One impact of a neutral 50 eV Ar atom on (0001) surface of β-Si3N4 bearing 6.0 NH2 and 6.0 NH per nm² (incident along the normal, on a line that passes 1.55 Å from H 0.1 Å above the top and 0.40 Å from H 0.8 Å below the top, slab at 0 K, depths below the host's highest atom, negative above it) was studied in r2SCAN molecular dynamics (remark: one trajectory, not a mean), where its rise in potential energy 0.8 fs into the simulation equals -0.03 eV, its rise in potential energy 5 fs into the simulation equals 0.08 eV, its rise in potential energy 9.2 fs into the simulation equals 0.73 eV, its rise in potential energy 13.4 fs into the simulation equals 3.26 eV, its rise in potential energy 17.7 fs into the simulation equals 10.19 eV and its rise in potential energy 20.3 fs into the simulation equals 15.39 eV.
Within r2SCAN+rVV10, the band of the O-H stretch of OH bonded to two Zn (mixed with the O-H stretch of OH bonded to Ga and In; one mode per cell) at the reacting site after the step O-H* + O-SiH3* → (O)2SiH2* + H2 (earlier: SiH3(NiPr2) binds at O-H and loses NiPr2 as HNiPr2) on amorphous InGaZnO4 with 6.9 OH per nm² (1.2 nm² cell) (remark: one small patch, and a learned potential made the glass; the product may have lower forms) is found to have an average length of the stretching bonds of 0.964 Å, a bond-projected interatomic force constant in Cartesian coordinates of 49.0 eV/Å² and a portion of the band attributable to the stated motion of 80 %.